RhCo (R-3m), (11-20) surface, 7.9 Å film by AM05 => work function 4.05 eV